Calculated properties

| Crystal | Symmetry | Case | Functional | Remark | Surface energy per unit area [J/m2] |
|---|---|---|---|---|---|
| YCuOSe | P4/nmm | (100) surface, 9.6 Å film | SevenNet-0 (machine-learned potential) | - | 0.79 |
| (100) Rb2MnHgCl6 surface | Fm-3m, cubic | 10.8 Å film | r2SCAN meta-GGA | not the ground state | 0.26 |
| (10-10) Zr2Pd4ZnAl surface | P-3m1, trigonal | 3.7 Å film | PET-OMat-S (machine-learned potential) | - | 1.91 |
| La2PdAgGe2 | P-6m2 | (11-20) surface, 6.6 Å film | HISS | doubtful: it includes the strain energy of another functional's geometry | 1.27 |
| (11-20) YSeF surface | P63/mmc, hexagonal | 9.9 Å film | HSE06 hybrid DFT | - | 0.70 |
| (100) Rb2PdH4 surface | P42/mnm, tetragonal | 8.7 Å film | HISS | doubtful: it includes the strain energy of another functional's geometry | 0.19 |
| (100) Cd2Hg2ZnS5 surface | I-4m2, tetragonal | 8.1 Å film | HSE06 hybrid DFT | - | 0.31 |
| (100) Sc4TiSb5 surface | I4/mmm, tetragonal | 8.1 Å film | r²SCAN+D3(BJ)-ATM+SOC | doubtful: it includes the strain energy of another functional's geometry | 1.22 |